Computed values

Q: What does GGA-PBE give for ordered Mg0.5Zn0.5O in P3m1 ((10-10) biaxial strain, ε = -1%) (remark: without LO-TO splitting)?
A: The highest Γ-point phonon frequency is 522 cm^-1.